Crystal	System	Functional	Carbon-aluminum distance in the transition-state geometry, for the bond that forms [Å]	Zinc-fluorine distance in the transition-state geometry, for the bond that forms [Å]	Zn-C separation at the saddle point (bond broken in the reaction) [Å]	ω_imag at the TS, lower bound on its absolute value [cm-1]
α-AlF3(01-12) at its fivefold site	ligand transfer F* + Zn(C2H5)2 → C2H5* + ZnF(C2H5), which hands C2H5 to a top Al atom (originally bonded to 5 F), 1.92 nm² cell	r²SCAN+rVV10	2.02	2.14	2.61	49